Compound & Space group & Functional & d_NN(Ir–Ge) [Å] & d_NN(Sm–Ir) [Å] \\
\hline
SmIr2Ge2 & P4/nmm & DFT-r2SCAN & 2.42 & 3.22 \\